Formula  Symmetry  Theory  Volume per atom [Å³ per atom]
Sn2PtBa  Cmcm, No. 63  r²SCAN  27.6
Mo7GaSi15PO48  P1, No. 1  r2SCAN+U  11.8
KAlC2N4  P-4n2, No. 118  r²SCAN  17.9
Rh16Sr5O32  P2/m, No. 10  r²SCAN  13.9
AlGaSe3  Cc, No. 9  r2SCAN+rVV10  24.8
Al3O4F  Cmcm, No. 63  PBE0  10.1
Rb2LuScO4  Pmma  r2SCAN+rVV10  15.3
GaNa3O3  C2/m, No. 12  r²SCAN  13.4